Computed values

dmap adsorbed on Al/Ni-terminated NiAl(110) precovered with 6.4 O per nm² (0.94 nm² cell, dmap: 1-dimethylamino-2-propoxide) was studied in r2SCAN+rVV10//rev-vdW-DF2 (remark: the same calculation in rev-vdW-DF2 missed its lab check on clean surfaces; the search may have missed a lower arrangement of the layer), where its E_f (vs. CH₄(g), H₂O(g), NH₃(g), H₂(g)) equals 2.66 eV and its ΔE_ads relative to the clean surface (positive = weaker adsorption) equals -0.74 eV. one N atom on a free-standing hexagonal BN monolayer with two adjacent atoms missing was studied in HSE06-D3(BJ) on r2SCAN+rVV10 geometries (remark: barely checked against measurements), where its binding energy at the most stable site (relative to the free atom, positive if bound) equals 6.77 eV, its formation energy at the deepest site with ½ N₂ as reference equals -1.90 eV and its relative stability vs an adatom on the pristine sheet at the deepest site (negative = more stable) equals -6.57 eV. An In atom (neighbours O at 2.15, 2.19, 2.20, 2.24 and 2.28 Å; H at 1.91 Å; nearest metal Zn at 3.14 Å; 1.91 Å from the defect) at an O vacancy holding two H (charge +2; as one H on metal and a hydroxyl; the missing O was bonded to 3 In; nearest metals In at 1.9 Å, In at 2.3 Å, In at 2.7 Å, Zn at 3.3 Å and Zn at 3.4 Å) in amorphous In-Zn oxide (In:Zn = 1:1) was studied in r2SCAN ΔSCF (remark: not checked against measurements; a learned potential made the glass; includes a lasting rearrangement of the glass; without the cell's charged background, about 0.2 eV higher per unit of positive charge), where its In 3d core-level shift (CLS) from the mean In binding energy in the pristine film equals 0.13 eV. A nitrogen–aluminum defect pair (N(O)–Al(Zr)) in monoclinic ZrO₂ (P2₁/c) (charge +3, spin 1/2, on the O site with 3 Zr at a mean 2.09 Å, about C1 symmetry, nucleus: Zr with 7 O at 2.07 to 2.31 Å, 3.23 Å from the atom with the most spin) was studied in hybrid DFT (HSE06) (remark: the isotropic part is numerically unsure by about 3 MHz; the isotropic part lacks core polarization), where its ⁹¹Zr hyperfine interaction tensor eigenvalue closest to zero equals -16.4 MHz, its A(⁹¹Zr) principal value (middle in magnitude) equals -16.7 MHz and its ⁹¹Zr principal hyperfine coupling constant of largest magnitude equals -25.9 MHz. An N atom (bonded to 2 C and Si, and to Hf of the surface) of intact adsorbed SiH2(NMe2)2 on hydroxyl-covered monoclinic HfO₂(-111) with OH densities of 2.3 nm⁻² (terminal) and 2.3 nm⁻² (bridging) (adsorbed at an areal density of 0.76/nm²) was studied in r2SCAN on r2SCAN+rVV10 geometries (remark: a bond of the surface opens), where its net Bader charge of the nitrogen atom in the ground state equals -1.51 e, its QTAIM charge of N in the presence of the core hole, including the hole's charge equals -1.32 e and its core-hole-induced increase in the adsorbate's Bader electron count (overestimates CT) equals 0.22. Within RPBE//rev-vdW-DF2, Ru(CO)₅ adsorbed on O-precovered Ru(0001) with 10.1 O atoms per nm² (slab area 1.59 × 10⁻¹⁴ cm² per cell) (remark: the same calculation in rev-vdW-DF2 missed its lab check on clean surfaces; an adsorbed state may be short-lived) is found to have an adsorption energy E_ads (negative = bound) of 0.03 eV. Within BEEF-vdW on rev-vdW-DF2 geometries, an ordered monolayer of the alcohol C12H26O (R-OH → RO* + H*, R = dodecyl, H* on a surface anion) on bare wurtzite ZnO(10-10) (4.47 molecules per nm², 3 per cell) (remark: this kind of calculation missed its lab check; such changes were mostly too negative; protons moved, so the layer isn't quite the equation's product) is found to have a Φ_coated − Φ_uncoated (step in E_vac at zero band bending) of -0.87 eV. Within DD-PBE0, interstitial O in amorphous Ga-Zn oxide (Ga:Zn = 1:2) (at a site where it rests at charge 0 as a peroxide ion, with O bonded to Ga at 1.97 Å, Zn at 2.29 Å, and O bonded to Zn at 2.05 Å, Ga at 2.11 Å, Zn at 2.21 Å) (remark: a learned potential made the glass; not checked against measurements, and a related check on crystals missed; a single hole may be bound too weakly; one site in one model) is found to have an effective U of the defect of -1.29 eV. Within LAK on r2SCAN geometries, an O atom (bonded to 1 In and 3 Zn; 3.38 Å from the defect) at an O vacancy holding one H (charge -1; as H on metal; the missing O was bonded to 2 In and 2 Zn; nearest metals Zn at 1.7 Å, In at 1.8 Å, Zn at 2.0 Å, In at 2.4 Å and In at 3.5 Å) in amorphous In-Ga-Zn oxide (In:Ga:Zn = 2:1:3) (remark: such values missed their lab check; a learned potential made the glass; it may ionize in a larger cell; metals trap two of the electrons, and in HSE06 such forms are almost never as stable as charge +1; the sign means little, as η is near 1) is found to have a ¹⁷O QCC (C_Q) of -2.54 MHz. Within r2SCAN molecular dynamics, the recoil ejection of H from the surface of H-modified Si(100) (13.5 H atoms/nm² added to the clean p(2×2) buckled-dimer surface) (one trajectory with 4.337 eV imparted along the outward normal to the topmost atom, H, held to the surface by 1 H-Si bond, 1.18 nm² surface cell at 0 K) is found to have a normal kinetic energy of the H atom at 1.93 fs of 3.54 eV, a normal kinetic energy of the H atom at 4.19 fs of 2.11 eV, a normal kinetic energy of the H atom at 7.17 fs of 0.99 eV, a normal kinetic energy of the H atom at 11.07 fs of 0.52 eV and a normal kinetic energy of the H atom at 17.61 fs of 0.26 eV. Interstitial He in CoSi (P213) (another low site, He next to 3 Si and 4 Co, 1.66 Å from the nearest ideal Si site) was studied in DFT (r2SCAN), where its QTAIM atomic charge q(He) equals -0.22 e and its volume of the He atom's Bader basin equals 3.4 Å³. La on Al's site in Al8SbAs7 (F-43m) (an ordered alloy, on the 16e site with 4 As neighbours at a mean 2.48 Å) was studied in r2SCAN with HSE06 band edges (remark: a lower state may be missing), where its single stable charge state of the dopant equals 0.00 e.